Calculated properties

When Ra$_2$SrHf$_2$O$_7$ [I4/mmm] is calculated with HISS+SOC, the cell volume per atom is 16 Å^3/atom.